Computed values

- GaAs (gallium arsenide), Ta_i, charge +1, spin 1, about C3v symmetry, nucleus: As with 4 Ga at 2.45 to 2.59 Å and 1 Ta at 2.89 Å, 2.89 Å from the atom with the most spin, mean of 3 alike: HSE06 ⁷⁵As nuclear quadrupole coupling constant 46.0 MHz, η_EFG 0.60, local spin population from Voronoi analysis 0.037 electrons, s-orbital spin population in the atom's PAW sphere -0.001 electrons, PAW-sphere p spin population of the atom 0.003 electrons, d-orbital spin population in the atom's PAW sphere 0.003 electrons